Simulation summary

formula	space group	case	measured	theory	remark	result
AuITe2	Pmma	uniaxial strain ε = -2.4% along [010]	-	r2SCAN	-	d_max from Au to its first coordination shell 2.696 angstrom; strain averaged over the two transverse directions 0.801 %
MoSSe	P3m1	-	-	GFN1-xTB (tight binding)	doubtful: it relaxed to a cell whose proportions differ from the given one's by over 8%	atomic volume 19.0 A^3/atom
MoSeTe	-	sheet, on the lattice of HfSeTe	-	PBEsol	doubtful	work function Φ 5.00 eV
Ga3AlAs4	P3m1	-	Ga0.75Al0.25As (alloy, F-43m): band gap = 1.81 eV (film, 300 K, direct, reflectivity)	r2SCAN+D3(BJ)	-	calculated E_gap 1.13 eV
CNi3Si	Cmcm	-	-	PBE	-	atomic volume 10.2 A^3/atom
Ba2O6SnTi	P4/mmm	uniaxial strain ε = +2.4% along [001]	-	r2SCAN	doubtful	electron effective mass 0.72 m₀
InN2Sc	Cm	-	-	PBE	-	electron effective mass 0.49 m₀
BrCl2K3	P-3m1	-	-	PBE	-	calculated E_gap 4.47 eV
CdSeTeZn	R3m	biaxially strained by +1.2% in the (10-10) plane	-	MACE-MPA-0 (machine-learned potential)	-	atomic volume 30.4 A^3/atom
zircon (ZrSiO4)	-	biaxially strained by +3% in the (100) plane	-	HSE06@PBE	-	calculated direct band gap 6.792 eV
CuIrPtRu	P4mm	-	-	rSCAN	-	atomic volume 13.7 A^3/atom
Al6MoTi	Cmmm	-	-	r2SCAN	-	formation energy -0.41 eV/atom
2H-indium monoarsenide	-	ε_biax = +3% in the (0001) plane, all other strains zero	-	GFN1-xTB (tight binding)	-	min. optical phonon freq. at Γ (imag. as negative) 28.29 cm^-1
HfN2W	P-6m2	-	-	PBE	-	atomic volume 11.0 A^3/atom
Ni3GaN	Pm-3m	-	-	AM05	-	atomic volume 10.4 A^3/atom
Co2Cu4PdPt	P4mm	at 5 GPa	-	PBE	-	total magnetic moment per atom 0.47 μ_B/atom
AlCu2GaO4	P312	-	-	PBE+D3	doubtful	hole effective mass (harmonic mean over directions) 3.951 m₀
AlN2W	P-3m1	-	-	PBEsol	-	density of states N(E) averaged over approximately E_F ± 0.2 eV 0.233 states/eV per atom; ⟨v_F⟩ 7.318 10⁵ m/s
O2PbSn	Cmc21	biaxially strained by +1.5% in the (001) plane	-	rev-vdW-DF2	-	d_max from Pb to its first coordination shell 2.540 angstrom; out-of-plane strain ε_⊥ for the (001) orientation -1.230 %
C5PbSi4	R3m	-	-	GFN1-xTB (tight binding)	-	Debye temperature from elastic wave velocities 672.9 K
NiO6PdPt2	Cmmm	-	-	r2SCAN	-	total magnetic moment per atom 0.00 μ_B/atom
V2RuFe	P4/mmm	-	-	LDA	-	density of states N(E) averaged over approximately E_F ± 0.2 eV 1.345 states/eV per atom; ⟨v_F⟩ 2.186 10⁵ m/s; spin polarization near E_F 43.08 %; largest single-site spin moment (m_max) 1.065 μB
Ba2CoNiTe4	P4mm	-	-	PBE	-	atomic volume 29.5 A^3/atom
Ga5InSb6	R3	-	-	PBEsol	-	formation energy -0.10 eV/atom